Q: What does r2SCAN+rVV10 give for a shorted capacitor of polar (Pca21) HfO2 (001) between Hf-ended HfN(111) electrodes (8 cation planes thick, rock-salt HfN strained to fit the film, abrupt single-domain model, polarization counted from cubic fluorite, planes counted from the interface that the polarization points away from) (remark: not checked against measurements; the electrode is strained by up to 5.8%)?
A: The LDOS at EF (cation plane 7) is 0.015 per eV per cation and the LDOS at EF (cation plane 8) is 0.28 per eV per cation.